DFT results

Q: What does r²SCAN give for the (111) surface of YRh3C (space group Pm-3m) (ending in half a plane of C over YRh3)?
A: The change in distance of the outermost C atoms from the slab midplane on relaxation is -0.34 angstrom.

Q: What does HSE06 give for an interstitial hydrogen atom in melilite-type strontium zinc silicate?
A: The (+1/-1) charge transition level above the VBM is 3.93 eV and the (+1/-1) charge transition level below the CBM is 1.88 eV.

Task: estimate the r²SCAN result for the (0001) face of bismuth(III) sulfate (Bi2(SO4)3) (space group R-3) (outermost layer Bi, subsurface 3 O, from the bulk band edges).
Answer: valence band maximum below the vacuum level 7.65 eV

Q: What does r²SCAN give for the (101) surface of WNi4 (space group I4/m) (ending in Ni over Ni and W)?
A: The workfunction is 4.74 eV.

Q: What does r²SCAN give for a random alloy of MgSi0.5Ge0.5N2 (space group Pna21)?
A: The formation enthalpy is -1.04 eV atom⁻¹.

Q: What does HSE06 give for nitrogen hopping between interstitial positions in diamond-cubic germanium (q = -1) (remark: At the lowest form or the saddle a carrier is only weakly bound, and spreads over much of the supercell)?
A: The ΔEm for 3D migration is 0.76 eV.

Task: estimate the r2SCAN+rVV10 result for the (331) face of vacancy-ordered double perovskite cesium chloroplatinate (outermost layer 2 Cl, subsurface CsCl).
Answer: surface energy γ 0.22 J m⁻²

Q: What does r2SCAN+rVV10 give for the (010) surface of ScSe2 (space group P-1) (ending in Se over Se and Sc)?
A: The work of cleavage is 22.7 meV Å⁻² and the direction-averaged surface stress (tensile positive) is 0.1 N/m.

Q: What does r2SCAN with HSE06 band edges give for fluorine at the oxygen position in two-layer pseudowollastonite (calcium metasilicate) (site 8f at 0.23 0.4 0.39, in the growth that favours it most)?
A: The midgap formation energy is 0.12 eV.

Q: What does r2SCAN+rVV10 with HSE06 band edges give for interstitial H in CuScSb2S5 (space group Cmc21) (in the growth that favours it most)?
A: The defect formation energy ΔHD,q (q = +1, EF = EV) is 0.48 eV and the defect formation energy ΔHD,q (q = -1, EF = EV) is 2.52 eV.

Q: What does RPA+ on r2SCAN's orbitals give for nitrogen hopping between interstitial positions in rhombohedral lithium tantalate (q = +3) (remark: this method missed its lab check)?
A: The migration barrier in the (0 0 1) plane is 0.90 eV.

Task: estimate the r²SCAN result for lanthanum at the hafnium position adjacent to gallium at the hafnium position in ordered Hf0.5Zr0.5O2 (space group Pc) (an ordered alloy) (remark: the host may rearrange around Ga_Hf–La_Hf(+1); a lower state of Ga_Hf–La_Hf(+1) may be missing; the host may rearrange around Ga_Hf–La_Hf(0)).
Answer: (+1/0) charge transition level above the VBM -0.04 eV

Task: estimate the r²SCAN result for the (10-1) surface of SrCa3Cu (space group P21/m) (ending in Ca over Ca and Sr).
Answer: direction-averaged surface stress (tensile positive) 0.3 N/m

Q: What does r2SCAN+rVV10 give for a random alloy of Sn0.758Zr0.242Se2 (space group P-3m1)?
A: The formation enthalpy is -0.68 eV atom⁻¹.

Q: What does r²SCAN give for the (001) face of C54 titanium digermanide (space group Fddd) (outermost layer TiGe2, subsurface TiGe2)?
A: The surface energy γ is 1.65 J m⁻².

Task: estimate the r²SCAN result for a neutral Sc vacancy in ScZrN2 (space group P4/mmm) (Sc-rich).
Answer: formation energy before geometry optimization 5.21 eV and change in total magnetic moment 0.0 Bohr magnetons

Task: estimate the r²SCAN result for the (101) surface of Zn2MoO4(TeO3) (space group P21) (ending in O over OTe, MoO, 2 O, ZnO2 and Zn).
Answer: change in distance of the outermost O atoms from the slab midplane on relaxation -0.31 angstrom

Task: estimate the r²SCAN result for the (0001) face of YScMg2Ag4 (space group R-3m) (outermost layer Y, subsurface Ag).
Answer: workfunction 2.64 eV

Task: estimate the r²SCAN result for a self-trapped electron in Sr6SnO8 (space group Fm-3m) (remark: no self-trapped carrier was found).
Answer: self-trapping energy EST 0.00 eV

Task: estimate the r2SCAN on a learned potential's paths result for oxygen diffusion via vacancies in ordered Hf0.875Zr0.125O2 (space group P1) (ion charge: -2, path: the easiest that leads in all three directions).
Answer: 3D migration barrier 0.81 eV

Task: estimate the r2SCAN+rVV10 result for the (010) face of Nb3SiTe6 (space group Pnma) (outermost layer 3 Te, subsurface Nb3Si).
Answer: change in distance of the outermost Te atoms from the slab midplane on relaxation 0.00 angstrom

Q: What does r²SCAN give for the (100) face of ordered Mg0.5Zn1.5Hf (space group P4/mmm) (outermost layer half a plane of Zn, subsurface MgHf2)?
A: The surface energy γ is 1.69 J m⁻².

Q: What does HSE06 give for the (110) face of SrLaO2(O2) (space group Cm) (outermost layer La, subsurface O, from the bulk band edges)?
A: The valence band maximum below the vacuum level is 3.35 eV.

Q: What does HSE06 give for the (001) face of BaPd2O3 (space group I41/amd) (outermost layer half a plane of Pd, subsurface BaO3, from the bulk band edges)?
A: The E_vac − E_CBM is 1.83 eV.

Q: What does HSE06 give for the (110) face of In2IrO6 (space group P42/mnm) (outermost layer O, subsurface 2 O, from the bulk band edges)?
A: The valence band maximum below the vacuum level is 7.59 eV.

Q: What does r2SCAN with HSE06 band edges give for Co on Zr's site in Ca3ZrSi2O9 (space group P21/c)?
A: The 0–0 transition energy for hole capture starting from charge state -2 is 3.69 eV, the Franck-Condon shift dFC for capture of a hole by a center of charge -2 is 1.20 eV, the mean phonon energy ħω for hole capture at q = -2 is 64 meV, the HR factor S, lower limit (h⁺ capture, charge state -2) is 18.8, the classical hole capture barrier from the configuration coordinate diagram (initial charge -2) is 1.29 eV and the free-to-bound emission peak (radiative hole capture, initial q = -2) is 2.49 eV.

Q: What does r²SCAN give for the (11-3) face of double perovskite NaLa2OsO6 (outermost layer O, subsurface 2 O)?
A: The occupied surface-state level above the bulk VBM is 0.46 eV, the energy of the lowest unoccupied surface state below the CBM is 0.12 eV and the direction-averaged surface stress (tensile positive) is 0.3 N/m.

Task: estimate the HSE06 result for an interstitial cobalt atom in polar orthorhombic zirconium dioxide.
Answer: (+1/0) charge transition level above the VBM 4.21 eV, donor ionization energy (+1/0) 1.30 eV, acceptor ionization energy (0/-1) 5.18 eV and (0/-1) charge transition level below the CBM 0.32 eV

Task: estimate the r²SCAN result for MgTe2O5 (space group Pbcn).
Answer: computed electronic band gap 2.74 eV

Task: estimate the HSE06 result for a gallium-site vacancy adjacent to indium at the gallium position in ZB gallium arsenide (remark: In_Ga–v_Ga can rearrange into a lower defect; shallow levels aren't counted).
Answer: max. stable charge state 0 e and lowest stable charge state -3 e

Task: estimate the r2SCAN+rVV10 result for the (210) face of ordered Mg0.25Cd0.75Te (space group P-43m) (outermost layer half a plane of Cd, subsurface half a plane of Te, Mg (out of MgCd) and 2 Te, from the bulk band edges).
Answer: valence band maximum below the vacuum level 5.44 eV

Q: What does r2SCAN with HSE06 band edges give for nitrogen at the sulfur position in stannite-type copper zinc germanium sulfide (in the growth that favours it most)?
A: The defect formation energy ΔHD,q (q = 0, EF = EV) is 2.40 eV and the defect formation energy ΔHD,q (q = -1, EF = EV) is 3.15 eV.